Relaxed structures from a DFT study of N on P's site at the coherent twin boundary on (111) in BP (F-43m); a rotation twin

They can include metastable forms, forms that only their symmetry keeps from distorting, and reference structures, such as a clean host or a free molecule. Many lattices were held, and may come from another functional. Learned potentials proposed many of the starting structures, and made any amorphous part.

A periodic cell with the fault and a point defect at one site (168 B, 1 N and 167 P atoms), relaxed in r2SCAN:
336
Lattice="9.6139 -5.5506 0 0 11.1011 0 0 0 36.678" pbc="T T T"
B 3.205 0.023 0.018
B 1.622 2.764 0.017
B 4.787 2.764 0.018
P 8.01 -2.774 1.946
P 0.004 0.003 1.946
P 6.405 0.002 1.946
P 9.612 0.001 1.946
P 8.012 2.777 1.946
P 3.204 5.546 1.946
P 6.411 5.552 1.945
P 1.602 8.324 1.945
P 4.806 8.324 1.946
P 3.204 0.024 2.003
P 1.622 2.764 2.002
P 4.786 2.764 2.003
B 6.409 -3.7 2.595
B 9.613 -3.695 2.597
B 4.803 -0.929 2.596
B 8.007 -0.922 2.595
B 6.41 1.856 2.596
B 1.597 4.624 2.597
B 4.812 4.625 2.596
B 8.016 4.628 2.595
B 0 7.401 2.595
B 3.204 7.396 2.595
B 1.606 10.172 2.596
B 3.204 1.851 2.852
P 1.643 -0.882 4.546
P 4.765 -0.882 4.545
P 0.057 1.865 4.546
P 6.351 1.865 4.545
P 1.618 4.569 4.546
P 4.79 4.569 4.546
P 6.409 -3.7 4.551
P 8.002 -0.919 4.553
N 3.204 1.851 4.555
P 8.02 4.631 4.553
P -0.001 7.401 4.55
P 3.204 7.391 4.553
B 1.808 1.045 5.123
B 4.601 1.044 5.123
B 3.204 3.463 5.123
B 8.045 -4.619 5.204
B 6.387 -1.824 5.204
B 9.607 -1.846 5.2
B 7.978 0.932 5.204
B 6.415 3.705 5.2
B 1.614 6.444 5.204
B 4.795 6.444 5.204
B 3.204 9.245 5.2
B 0.022 9.278 5.204
P 1.643 0.949 7.123
P 4.766 0.949 7.123
P 3.204 3.654 7.123
P 8.018 -4.622 7.157
P 3.204 -1.848 7.159
P 6.402 -1.845 7.157
P 8.004 0.929 7.157
P 0.001 3.7 7.159
P 6.408 3.7 7.159
P 1.602 6.468 7.157
P 4.806 6.468 7.157
P 0.006 9.256 7.157
B 8.01 -2.77 7.812
B 0.02 0.012 7.782
B 3.204 0.003 7.821
B 6.389 0.012 7.783
B 9.609 -0.001 7.812
B 1.605 2.774 7.82
B 4.804 2.774 7.82
B 8.012 2.78 7.812
B 3.204 5.528 7.782
B 6.413 5.55 7.812
B 1.605 8.323 7.812
B 4.803 8.323 7.812
P 8.011 -2.772 9.796
P 0.012 0.007 9.783
P 3.205 0.002 9.801
P 6.398 0.007 9.783
P 9.611 0 9.796
P 1.603 2.775 9.801
P 4.806 2.775 9.801
P 8.012 2.779 9.796
P 3.205 5.538 9.783
P 6.412 5.551 9.796
P 1.604 8.324 9.797
P 4.805 8.324 9.797
B 8.017 -4.624 10.45
B 3.205 -1.85 10.458
B 6.406 -1.846 10.45
B 1.605 0.927 10.46
B 4.804 0.927 10.46
B 8.007 0.926 10.45
B 0 3.701 10.458
B 3.205 3.698 10.46
B 6.41 3.701 10.458
B 1.604 6.471 10.45
B 4.805 6.471 10.45
B 0.003 9.255 10.45
P 8.014 -4.625 12.413
P 3.204 -1.85 12.418
P 6.408 -1.847 12.413
P 1.602 0.926 12.419
P 4.807 0.926 12.419
P 8.009 0.925 12.413
P -0.001 3.701 12.418
P 3.205 3.701 12.419
P 6.41 3.701 12.418
P 1.604 6.474 12.413
P 4.805 6.474 12.413
P 0.001 9.254 12.413
B 6.409 -3.7 13.066
B 1.602 -0.925 13.072
B 4.807 -0.925 13.073
B 8.01 -0.924 13.071
B 0 1.851 13.073
B 3.204 1.851 13.074
B 6.409 1.851 13.073
B 1.602 4.626 13.073
B 4.807 4.626 13.073
B 8.012 4.626 13.071
B 0 7.401 13.065
B 3.204 7.4 13.071
P 6.409 -3.7 15.032
P 1.602 -0.925 15.036
P 4.807 -0.925 15.036
P 8.011 -0.924 15.035
P 0 1.851 15.036
P 3.204 1.851 15.037
P 6.409 1.851 15.036
P 1.602 4.626 15.036
P 4.807 4.626 15.036
P 8.012 4.626 15.035
P 0 7.401 15.032
P 3.204 7.401 15.035
B 4.807 -2.775 15.69
B 8.011 -2.775 15.69
B 0 0.001 15.691
B 3.204 0 15.691
B 6.409 0 15.691
B 1.602 2.776 15.691
B 4.807 2.776 15.691
B 8.012 2.776 15.69
B -0.001 5.551 15.69
B 3.204 5.551 15.691
B 6.409 5.551 15.69
B 1.602 8.326 15.69
P 4.807 -2.775 17.655
P 8.011 -2.775 17.654
P 0 0 17.655
P 3.204 0 17.655
P 6.409 0 17.655
P 1.602 2.776 17.655
P 4.807 2.776 17.655
P 8.012 2.776 17.654
P 0 5.551 17.655
P 3.205 5.551 17.655
P 6.409 5.551 17.655
P 1.602 8.326 17.654
B 8.011 -4.625 18.31
B 3.204 -1.85 18.31
B 6.409 -1.85 18.31
B 1.602 0.925 18.311
B 4.807 0.925 18.31
B 8.011 0.926 18.31
B -0.001 3.701 18.31
B 3.204 3.701 18.31
B 6.409 3.701 18.31
B 1.602 6.476 18.31
B 4.807 6.476 18.31
B 0 9.251 18.31
P 8.012 -4.625 20.275
P 3.205 -1.85 20.274
P 6.409 -1.85 20.275
P 1.602 0.925 20.275
P 4.807 0.926 20.275
P 8.011 0.926 20.275
P 0 3.701 20.275
P 3.205 3.701 20.275
P 6.409 3.701 20.275
P 1.602 6.476 20.275
P 4.807 6.476 20.275
P 0 9.251 20.275
B 6.409 -3.7 20.93
B 1.602 -0.925 20.93
B 4.807 -0.925 20.93
B 8.011 -0.925 20.93
B 0 1.851 20.93
B 3.204 1.851 20.93
B 6.409 1.851 20.93
B 1.602 4.626 20.93
B 4.807 4.626 20.93
B 8.011 4.626 20.93
B 0 7.401 20.93
B 3.204 7.401 20.93
P 6.409 -3.7 22.894
P 1.602 -0.925 22.894
P 4.807 -0.925 22.894
P 8.012 -0.925 22.894
P 0 1.851 22.894
P 3.205 1.851 22.894
P 6.409 1.851 22.894
P 1.602 4.626 22.894
P 4.807 4.626 22.894
P 8.012 4.626 22.894
P 0 7.401 22.894
P 3.205 7.401 22.894
B 4.807 -2.775 23.55
B 8.011 -2.775 23.55
B 0 0 23.55
B 3.204 0.001 23.55
B 6.409 0 23.549
B 1.602 2.776 23.55
B 4.807 2.776 23.55
B 8.011 2.776 23.55
B 0 5.551 23.55
B 3.204 5.551 23.549
B 6.409 5.551 23.55
B 1.602 8.326 23.55
P 4.807 -2.775 25.513
P 8.012 -2.775 25.513
P 0 0 25.513
P 3.205 0 25.513
P 6.409 0 25.512
P 1.602 2.776 25.513
P 4.807 2.776 25.513
P 8.012 2.776 25.513
P 0 5.551 25.513
P 3.205 5.551 25.512
P 6.409 5.551 25.513
P 1.602 8.326 25.513
B 8.011 -4.625 26.17
B 3.204 -1.85 26.169
B 6.409 -1.85 26.169
B 1.602 0.926 26.169
B 4.807 0.925 26.169
B 8.011 0.925 26.169
B 0 3.701 26.169
B 3.204 3.701 26.169
B 6.409 3.701 26.169
B 1.602 6.476 26.169
B 4.807 6.476 26.169
B 0 9.251 26.169
P 8.011 -4.625 28.157
P 3.204 -1.849 28.156
P 6.409 -1.85 28.157
P 1.602 0.925 28.157
P 4.807 0.925 28.157
P 8.011 0.925 28.157
P 0 3.701 28.157
P 3.204 3.701 28.157
P 6.409 3.701 28.156
P 1.602 6.476 28.157
P 4.807 6.476 28.157
P -0.001 9.251 28.157
B 4.807 -2.774 28.817
B 8.012 -2.775 28.817
B -0.001 0 28.818
B 3.204 0.001 28.817
B 6.409 0 28.818
B 1.602 2.776 28.817
B 4.807 2.776 28.817
B 8.011 2.776 28.817
B 0 5.551 28.817
B 3.204 5.552 28.818
B 6.409 5.551 28.817
B 1.602 8.327 28.817
P 9.612 -5.551 30.78
P 4.806 -2.774 30.778
P 8.012 -2.775 30.778
P 3.204 0.001 30.778
P 6.41 0 30.78
P 1.602 2.776 30.778
P 4.806 2.776 30.778
P 8.01 2.775 30.778
P 0 5.551 30.778
P 3.204 5.552 30.78
P 6.408 5.551 30.778
P 1.602 8.327 30.778
B 6.409 -3.7 31.432
B 1.602 -0.924 31.434
B 4.806 -0.924 31.434
B 8.014 -0.926 31.435
B 0 1.851 31.434
B 3.204 1.851 31.432
B 6.408 1.851 31.434
B 1.602 4.625 31.434
B 4.806 4.625 31.434
B 8.009 4.625 31.435
B 0 7.401 31.432
B 3.204 7.404 31.435
P 6.409 -3.7 33.395
P 1.602 -0.923 33.398
P 4.806 -0.923 33.398
P 8.015 -0.927 33.4
P 0.001 1.85 33.398
P 6.407 1.85 33.398
P 3.204 1.851 33.396
P 1.604 4.625 33.398
P 4.805 4.625 33.398
P 8.008 4.624 33.4
P 0 7.401 33.395
P 3.204 7.405 33.4
B 8.011 -4.625 34.05
B 6.409 -1.85 34.05
B 8.012 0.925 34.05
B 1.602 6.476 34.05
B 4.806 6.476 34.05
B -0.001 9.252 34.05
B 3.204 -1.842 34.059
B 1.604 0.927 34.054
B 4.805 0.927 34.054
B 0.006 3.697 34.06
B 3.204 3.699 34.054
B 6.402 3.697 34.06
P 8.012 -4.626 36.011
P 3.205 -1.839 36.029
P 6.41 -1.849 36.011
P 1.606 0.927 36.019
P 4.803 0.927 36.019
P 8.011 0.925 36.011
P 0.01 3.695 36.029
P 3.205 3.697 36.02
P 6.399 3.695 36.029
P 1.603 6.476 36.011
P 4.806 6.476 36.011
P -0.001 9.252 36.011
B 4.807 -2.775 36.666
B 8.012 -2.775 36.666
B 0.002 0.001 36.665
B 6.407 0.001 36.664
B 8.011 2.775 36.665
B 3.205 5.549 36.665
B 0 5.551 36.665
B 6.409 5.551 36.665
B 1.602 8.327 36.665

A periodic cell with the fault and a point defect at one site (168 B, 1 N and 167 P atoms), relaxed in r2SCAN:
336
Lattice="9.6139 -5.5506 0 0 11.1011 0 0 0 36.678" pbc="T T T"
B 0.001 0.001 0.235
P 4.798 -2.77 1.937
P 8.028 -2.832 1.929
N 0 0 1.938
P 3.147 0.014 1.929
P 6.41 0 1.934
P 1.586 2.719 1.929
P 4.816 2.781 1.937
P 8.053 2.818 1.929
P 0 5.54 1.937
P 3.205 5.551 1.934
P 6.467 5.565 1.929
P 1.562 8.369 1.929
B 1.397 -0.806 2.507
B 0 1.613 2.507
B 8.218 4.745 2.507
B 6.403 -3.697 2.585
B 8.023 -0.957 2.589
B 4.774 -0.919 2.588
B 3.211 1.854 2.585
B 6.431 1.877 2.589
B 1.591 4.594 2.589
B 4.841 4.632 2.588
B 0 7.394 2.585
B 3.183 7.427 2.589
P 6.41 -3.701 4.546
P 1.562 -0.901 4.507
P 4.8 -0.922 4.542
P 8.012 -0.932 4.542
P 0 1.803 4.508
P 3.204 1.85 4.546
P 6.416 1.855 4.542
P 1.602 4.618 4.542
P 4.814 4.629 4.542
P 8.052 4.649 4.507
P 0 7.403 4.545
P 3.198 7.406 4.542
B 8.015 -4.627 5.204
B 6.406 -1.851 5.196
B 3.185 -1.838 5.167
B 1.6 0.924 5.204
B 4.808 0.929 5.196
B 8.014 0.923 5.196
B 0 3.678 5.167
B 3.208 3.7 5.196
B 6.429 3.712 5.167
B 1.6 6.473 5.196
B 4.806 6.48 5.196
B 0 9.255 5.204
P 3.192 -1.842 7.143
P 0 3.686 7.143
P 6.422 3.708 7.143
P 8.012 -4.626 7.16
P 6.407 -1.85 7.156
P 1.602 0.925 7.161
P 4.809 0.927 7.156
P 8.012 0.923 7.156
P 3.207 3.701 7.156
P 1.602 6.474 7.156
P 4.805 6.478 7.156
P 0 9.252 7.16
B 4.8 -2.771 7.804
B 8.01 -2.777 7.812
B 0 0 7.817
B 3.204 0.003 7.812
B 6.409 0 7.813
B 1.604 2.774 7.812
B 4.814 2.78 7.804
B 8.014 2.776 7.812
B 0 5.543 7.804
B 3.205 5.551 7.813
B 6.41 5.553 7.812
B 1.6 8.326 7.812
P 4.804 -2.773 9.795
P 8.012 -2.775 9.799
P 0 0 9.802
P 3.204 0 9.799
P 6.409 0 9.799
P 1.602 2.776 9.799
P 4.81 2.777 9.795
P 8.012 2.776 9.799
P 0 5.547 9.795
P 3.205 5.551 9.799
P 6.409 5.551 9.799
P 1.602 8.326 9.799
B 8.011 -4.625 10.46
B 6.408 -1.85 10.457
B 3.204 -1.849 10.459
B 1.602 0.926 10.46
B 4.807 0.927 10.457
B 8.012 0.924 10.457
B 0 3.7 10.459
B 3.206 3.7 10.457
B 6.41 3.701 10.459
B 1.601 6.475 10.457
B 4.806 6.477 10.457
B 0 9.251 10.46
P 8.011 -4.625 12.421
P 6.408 -1.85 12.419
P 3.204 -1.85 12.42
P 1.602 0.926 12.421
P 4.807 0.926 12.419
P 8.012 0.925 12.419
P 0 3.701 12.42
P 3.205 3.7 12.419
P 6.409 3.701 12.42
P 1.602 6.476 12.419
P 4.807 6.477 12.419
P 0 9.251 12.421
B 6.408 -3.7 13.075
B 1.602 -0.925 13.075
B 4.806 -0.924 13.074
B 8.011 -0.925 13.074
B 0 1.851 13.075
B 3.205 1.851 13.075
B 6.409 1.85 13.074
B 1.602 4.626 13.074
B 4.807 4.626 13.074
B 8.011 4.626 13.075
B 0 7.401 13.075
B 3.204 7.401 13.074
P 6.408 -3.7 15.039
P 1.602 -0.925 15.039
P 4.806 -0.924 15.039
P 8.011 -0.925 15.039
P -0.001 1.851 15.039
P 3.204 1.851 15.039
P 6.409 1.851 15.039
P 1.602 4.626 15.039
P 4.806 4.626 15.039
P 8.011 4.626 15.039
P 0 7.401 15.039
P 3.204 7.401 15.039
B 4.806 -2.775 15.694
B 8.011 -2.775 15.694
B -0.001 0.001 15.694
B 3.204 0.001 15.694
B 6.409 0.001 15.694
B 1.602 2.776 15.694
B 4.807 2.776 15.694
B 8.011 2.776 15.694
B -0.001 5.551 15.694
B 3.204 5.551 15.694
B 6.409 5.551 15.694
B 1.602 8.326 15.694
P 4.806 -2.775 17.659
P 8.011 -2.774 17.658
P -0.001 0.001 17.659
P 3.204 0.001 17.658
P 6.409 0.001 17.659
P 1.602 2.776 17.659
P 4.806 2.776 17.659
P 8.011 2.776 17.658
P -0.001 5.551 17.659
P 3.204 5.551 17.659
P 6.409 5.551 17.659
P 1.602 8.326 17.658
B 8.011 -4.625 18.314
B 3.204 -1.849 18.314
B 6.408 -1.85 18.314
B 1.602 0.926 18.314
B 4.806 0.926 18.314
B 8.011 0.926 18.314
B -0.001 3.701 18.314
B 3.204 3.701 18.314
B 6.409 3.701 18.314
B 1.602 6.476 18.314
B 4.806 6.476 18.314
B -0.001 9.252 18.314
P 8.011 -4.625 20.278
P 3.204 -1.85 20.278
P 6.409 -1.849 20.278
P 1.602 0.926 20.278
P 4.806 0.926 20.278
P 8.011 0.926 20.278
P -0.001 3.701 20.278
P 3.204 3.701 20.278
P 6.409 3.701 20.278
P 1.602 6.476 20.278
P 4.806 6.476 20.278
P 0 9.252 20.278
B 6.409 -3.7 20.934
B 1.602 -0.924 20.933
B 4.806 -0.924 20.934
B 8.011 -0.924 20.934
B -0.001 1.851 20.933
B 3.204 1.851 20.934
B 6.409 1.851 20.934
B 1.602 4.626 20.934
B 4.806 4.626 20.934
B 8.011 4.626 20.933
B -0.001 7.402 20.934
B 3.204 7.401 20.934
P 6.409 -3.7 22.898
P 1.602 -0.924 22.897
P 4.806 -0.924 22.898
P 8.011 -0.924 22.898
P 0 1.851 22.898
P 3.204 1.851 22.898
P 6.409 1.851 22.898
P 1.602 4.626 22.898
P 4.806 4.626 22.898
P 8.011 4.626 22.898
P -0.001 7.402 22.898
P 3.204 7.402 22.898
B 4.806 -2.775 23.553
B 8.011 -2.775 23.553
B 0 0.001 23.553
B 3.204 0 23.553
B 6.409 0.001 23.553
B 1.602 2.776 23.553
B 4.806 2.776 23.553
B 8.011 2.776 23.553
B -0.001 5.551 23.553
B 3.204 5.551 23.553
B 6.409 5.551 23.553
B 1.602 8.327 23.553
P 4.807 -2.775 25.516
P 8.012 -2.775 25.516
P 0 0.001 25.515
P 3.204 0 25.516
P 6.409 0.001 25.516
P 1.602 2.776 25.516
P 4.806 2.776 25.516
P 8.011 2.776 25.516
P 0 5.551 25.516
P 3.204 5.551 25.516
P 6.409 5.551 25.516
P 1.602 8.327 25.516
B 8.011 -4.625 26.172
B 3.205 -1.85 26.173
B 6.409 -1.85 26.172
B 1.602 0.926 26.172
B 4.806 0.926 26.173
B 8.011 0.926 26.173
B 0 3.702 26.173
B 3.204 3.701 26.173
B 6.408 3.701 26.173
B 1.602 6.477 26.172
B 4.807 6.476 26.172
B 0 9.252 26.172
P 8.011 -4.625 28.159
P 3.205 -1.85 28.162
P 6.41 -1.85 28.16
P 1.602 0.925 28.159
P 4.806 0.925 28.16
P 8.011 0.926 28.16
P 0 3.702 28.162
P 3.204 3.7 28.16
P 6.408 3.7 28.162
P 1.602 6.477 28.16
P 4.807 6.476 28.16
P 0 9.251 28.159
B 4.809 -2.776 28.822
B 8.012 -2.776 28.82
B 0 0 28.819
B 3.204 0 28.82
B 6.409 0 28.819
B 1.602 2.775 28.82
B 4.804 2.774 28.822
B 8.012 2.776 28.82
B 0 5.554 28.822
B 3.205 5.551 28.819
B 6.41 5.551 28.82
B 1.602 8.327 28.82
P 4.811 -2.777 30.784
P 8.013 -2.776 30.782
P 0 0 30.78
P 3.203 -0.001 30.782
P 6.409 0 30.779
P 1.601 2.775 30.782
P 4.803 2.773 30.784
P 8.012 2.777 30.782
P 6.411 5.55 30.782
P 0 5.555 30.784
P 3.205 5.551 30.779
P 1.602 8.328 30.782
B 6.416 -3.704 31.443
B 1.6 -0.924 31.437
B 4.807 -0.925 31.433
B 8.012 -0.925 31.433
B 0 1.848 31.437
B 3.198 1.847 31.443
B 6.409 1.85 31.433
B 1.602 4.626 31.433
B 4.807 4.625 31.433
B 8.014 4.627 31.437
B 0 7.409 31.443
B 3.205 7.401 31.433
P 6.419 -3.706 33.413
P 1.599 -0.923 33.403
P 4.807 -0.926 33.394
P 8.013 -0.925 33.394
P 0 1.847 33.403
P 3.195 1.845 33.413
P 6.409 1.851 33.394
P 1.602 4.626 33.394
P 4.807 4.625 33.394
P 8.015 4.628 33.403
P 0 7.413 33.413
P 3.205 7.402 33.394
B 6.41 -1.85 34.049
B 3.204 -1.849 34.048
B 4.807 0.925 34.049
B 8.012 0.926 34.049
B 0 3.699 34.048
B 3.204 3.701 34.049
B 6.411 3.701 34.048
B 1.603 6.477 34.049
B 4.808 6.475 34.049
B 8.032 -4.637 34.079
B 1.583 0.914 34.079
B 0 9.274 34.079
P 3.201 -1.848 36.008
P 6.408 -1.85 36.007
P 4.809 0.927 36.007
P 8.012 0.924 36.007
P 0 3.696 36.008
P 3.207 3.701 36.007
P 6.414 3.703 36.007
P 1.602 6.474 36.007
P 4.806 6.477 36.007
P 8.032 -4.637 36.064
P 1.583 0.914 36.064
P 0 9.275 36.064
B 4.803 -2.773 36.657
B 8.007 -2.777 36.658
B 3.207 0.006 36.658
B 6.41 0 36.656
B 1.608 2.774 36.658
B 4.812 2.778 36.657
B 8.016 2.772 36.658
B 0 5.546 36.657
B 3.205 5.551 36.657
B 6.408 5.556 36.658
B 1.599 8.322 36.658

A periodic cell with the fault and a point defect at one site (168 B, 1 N and 167 P atoms), relaxed in r2SCAN:
336
Lattice="9.6139 -5.5506 0 0 11.1011 0 0 0 36.678" pbc="T T T"
P 4.808 -2.776 1.943
P 8.013 -2.776 1.943
P 0.001 -0.001 1.943
P 3.205 -0.001 1.943
P 6.41 -0.001 1.943
P 1.603 2.775 1.942
P 4.808 2.775 1.943
P 8.013 2.775 1.943
P 0.001 5.55 1.943
P 3.206 5.55 1.943
P 6.41 5.55 1.943
P 1.603 8.325 1.943
B 6.41 -3.701 2.598
B 1.603 -0.926 2.598
B 4.808 -0.926 2.598
B 8.013 -0.926 2.598
B 0.001 1.85 2.598
B 3.206 1.85 2.598
B 6.41 1.85 2.598
B 1.603 4.625 2.598
B 4.808 4.625 2.598
B 8.013 4.625 2.598
B 0.001 7.4 2.598
B 3.206 7.4 2.598
P 6.411 -3.701 4.562
P 1.604 -0.926 4.562
P 4.808 -0.926 4.563
P 8.013 -0.926 4.563
P 0.002 1.849 4.562
P 3.206 1.85 4.562
P 6.411 1.85 4.563
P 1.604 4.625 4.562
P 4.809 4.625 4.563
P 8.013 4.625 4.562
P 0.001 7.4 4.562
P 3.206 7.4 4.563
B 8.013 -4.626 5.217
B 3.206 -1.851 5.218
B 6.411 -1.851 5.218
B 1.604 0.924 5.217
B 4.808 0.925 5.218
B 8.013 0.924 5.218
B 0.002 3.699 5.217
B 3.207 3.7 5.218
B 6.411 3.7 5.218
B 1.604 6.475 5.218
B 4.809 6.475 5.218
B 0.002 9.25 5.217
P 8.013 -4.626 7.18
P 3.206 -1.85 7.181
P 6.41 -1.851 7.181
P 1.604 0.925 7.18
P 4.809 0.926 7.181
P 8.014 0.924 7.181
P 0.002 3.7 7.18
P 3.207 3.7 7.181
P 6.411 3.701 7.181
P 1.603 6.475 7.181
P 4.808 6.476 7.181
P 0.002 9.25 7.18
B 4.807 -2.774 7.839
B 8.014 -2.776 7.837
B 0.002 -0.001 7.836
B 3.206 0 7.838
B 6.411 0 7.836
B 1.604 2.774 7.837
B 4.81 2.776 7.839
B 8.014 2.775 7.837
B 0.002 5.548 7.839
B 3.206 5.55 7.836
B 6.412 5.551 7.837
B 1.604 8.326 7.837
P 4.805 -2.773 9.828
P 8.013 -2.777 9.825
P 0.002 0.001 9.823
P 3.204 0.002 9.825
P 6.411 0.001 9.822
P 1.604 2.774 9.825
P 4.812 2.777 9.827
P 8.015 2.777 9.825
P 0.002 5.547 9.827
P 3.206 5.551 9.822
P 6.413 5.552 9.825
P 1.603 8.327 9.825
B 8.015 -4.626 10.486
B 3.2 -1.846 10.491
B 6.411 -1.85 10.482
B 1.602 0.924 10.486
B 4.809 0.926 10.482
B 8.014 0.926 10.482
B 0.001 3.693 10.491
B 3.207 3.7 10.482
B 6.417 3.705 10.491
B 1.604 6.476 10.482
B 4.808 6.476 10.482
B 0.002 9.254 10.486
P 8.017 -4.627 12.448
P 6.41 -1.85 12.44
P 1.601 0.924 12.448
P 4.808 0.926 12.44
P 8.014 0.926 12.44
P 3.207 3.701 12.44
P 1.603 6.476 12.44
P 4.809 6.477 12.44
P 0.002 9.256 12.448
P 3.196 -1.844 12.458
P 0.002 3.689 12.458
P 6.421 3.706 12.458
B 6.412 -3.701 13.093
B 1.584 -0.913 13.124
B 4.808 -0.924 13.094
B 8.013 -0.925 13.094
B 0.001 1.827 13.124
B 3.204 1.85 13.093
B 6.411 1.851 13.094
B 1.604 4.625 13.094
B 4.809 4.627 13.094
B 8.033 4.637 13.124
B 0.001 7.403 13.093
B 3.205 7.401 13.094
P 6.414 -3.702 15.053
P 1.583 -0.913 15.108
P 4.809 -0.926 15.052
P 8.013 -0.923 15.052
P 0.001 1.827 15.109
P 3.201 1.848 15.052
P 6.408 1.85 15.052
P 1.602 4.628 15.052
P 4.806 4.625 15.052
P 8.032 4.638 15.108
P 0.001 7.406 15.052
P 3.207 7.401 15.052
B 4.811 -2.777 15.701
B 8.017 -2.771 15.703
B 3.207 -0.005 15.703
B 6.41 0 15.701
B 1.599 2.78 15.703
B 4.803 2.773 15.701
B 8.006 2.777 15.703
B 6.409 5.546 15.703
B 0.001 5.556 15.701
B 3.205 5.551 15.701
B 1.608 8.328 15.703
B 0.001 0 15.957
P 4.817 -2.779 17.659
P 8.053 -2.818 17.652
N 0.001 0.001 17.66
P 3.148 -0.014 17.652
P 6.409 0.001 17.657
P 1.562 2.733 17.652
P 4.798 2.771 17.659
P 8.028 2.833 17.652
P 6.467 5.537 17.652
P 0 5.561 17.659
P 3.205 5.552 17.657
P 1.586 8.383 17.652
B 8.218 -4.744 18.229
B 1.397 0.807 18.229
B 0 9.489 18.229
B 3.211 -1.853 18.307
B 6.432 -1.876 18.311
B 4.774 0.92 18.311
B 8.024 0.958 18.311
B 0.001 3.708 18.307
B 3.183 3.676 18.311
B 6.403 3.697 18.307
B 1.59 6.508 18.311
B 4.841 6.471 18.311
P 8.052 -4.648 20.23
P 1.562 0.902 20.23
P 0 9.299 20.23
P 6.415 -1.854 20.264
P 3.204 -1.849 20.268
P 4.8 0.923 20.264
P 8.012 0.933 20.264
P 0 3.699 20.268
P 3.198 3.697 20.264
P 6.41 3.702 20.268
P 1.601 6.484 20.265
P 4.814 6.473 20.264
B 6.429 -3.711 20.889
B 1.6 -0.923 20.927
B 4.808 -0.928 20.919
B 8.014 -0.922 20.918
B 0 1.847 20.926
B 3.185 1.839 20.889
B 6.406 1.851 20.919
B 1.6 4.629 20.919
B 4.805 4.623 20.918
B 8.014 4.628 20.926
B 0 7.425 20.889
B 3.208 7.402 20.918
P 6.422 -3.707 22.866
P 1.601 -0.925 22.885
P 4.808 -0.926 22.88
P 8.012 -0.923 22.88
P 3.192 1.843 22.865
P 0 1.85 22.884
P 6.407 1.85 22.88
P 1.602 4.628 22.88
P 4.806 4.624 22.88
P 8.012 4.626 22.884
P 0 7.415 22.865
P 3.207 7.401 22.88
B 4.814 -2.779 23.526
B 8.013 -2.775 23.534
B 0 0.001 23.539
B 3.203 -0.001 23.534
B 6.409 0 23.535
B 1.6 2.776 23.534
B 4.799 2.772 23.526
B 8.01 2.777 23.534
B 6.41 5.549 23.534
B 0 5.559 23.526
B 3.205 5.551 23.535
B 1.603 8.327 23.534
P 4.81 -2.777 25.492
P 8.011 -2.775 25.496
P 0 0.001 25.5
P 3.205 0 25.497
P 6.409 0 25.497
P 1.602 2.776 25.496
P 4.803 2.773 25.492
P 8.012 2.775 25.496
P 0 5.555 25.492
P 3.204 5.551 25.497
P 6.409 5.551 25.496
P 1.602 8.326 25.496
B 3.206 -1.851 26.149
B 0 3.703 26.149
B 6.407 3.699 26.149
B 8.011 -4.625 26.154
B 6.409 -1.85 26.153
B 1.602 0.925 26.154
B 4.806 0.925 26.153
B 8.011 0.926 26.153
B 3.204 3.7 26.153
B 1.602 6.476 26.153
B 4.807 6.475 26.153
B 0 9.251 26.154
P 8.011 -4.626 28.141
P 3.205 -1.851 28.138
P 6.409 -1.851 28.14
P 1.602 0.925 28.141
P 4.807 0.925 28.14
P 8.012 0.925 28.14
P 0 3.701 28.138
P 3.205 3.7 28.14
P 6.408 3.7 28.138
P 1.602 6.475 28.14
P 4.807 6.476 28.14
P 0 9.251 28.141
B 4.807 -2.775 28.8
B 8.012 -2.775 28.8
B 0 0 28.801
B 3.205 -0.001 28.8
B 6.409 0 28.8
B 1.602 2.776 28.8
B 4.807 2.775 28.801
B 8.011 2.775 28.8
B 6.409 5.55 28.8
B 0 5.55 28.8
B 3.205 5.55 28.8
B 1.602 8.325 28.8
P 4.807 -2.776 30.762
P 8.012 -2.776 30.762
P 0 -0.001 30.762
P 3.205 -0.001 30.761
P 6.409 -0.001 30.762
P 1.602 2.775 30.761
P 4.807 2.775 30.762
P 8.011 2.775 30.761
P 0 5.55 30.762
P 6.409 5.55 30.761
P 3.205 5.55 30.762
P 1.602 8.325 30.761
B 6.41 -3.701 31.416
B 1.603 -0.926 31.417
B 4.807 -0.926 31.417
B 8.012 -0.926 31.417
B 0 1.849 31.417
B 3.205 1.85 31.416
B 6.409 1.85 31.417
B 1.603 4.625 31.417
B 4.807 4.625 31.417
B 8.011 4.625 31.417
B 0 7.4 31.416
B 3.205 7.4 31.417
P 6.409 -3.701 33.381
P 1.602 -0.926 33.381
P 4.807 -0.926 33.381
P 8.011 -0.926 33.381
P 0 1.85 33.381
P 3.204 1.85 33.381
P 6.409 1.85 33.381
P 1.602 4.625 33.381
P 4.807 4.625 33.381
P 8.011 4.625 33.381
P 0 7.4 33.38
P 3.204 7.4 33.381
B 8.012 -4.626 34.036
B 3.205 -1.851 34.037
B 6.409 -1.851 34.037
B 1.602 0.924 34.036
B 4.807 0.925 34.036
B 8.012 0.925 34.036
B 0 3.7 34.036
B 3.204 3.7 34.036
B 6.409 3.7 34.037
B 1.602 6.475 34.036
B 4.807 6.475 34.036
B 0 9.25 34.036
P 8.012 -4.626 36.001
P 3.205 -1.851 36.001
P 6.41 -1.85 36.001
P 1.603 0.924 36.001
P 4.808 0.925 36
P 8.012 0.925 36
P 0 3.7 36.001
P 3.205 3.7 36.001
P 6.41 3.7 36.001
P 1.603 6.475 36
P 4.807 6.475 36
P 0.001 9.251 36.001
B 4.808 -2.776 36.657
B 8.012 -2.776 36.656
B 0.001 0 36.657
B 3.205 0 36.656
B 6.41 0 36.657
B 1.603 2.775 36.656
B 4.807 2.775 36.656
B 8.012 2.775 36.656
B 0.001 5.55 36.656
B 3.205 5.55 36.657
B 6.41 5.551 36.657
B 1.603 8.325 36.656
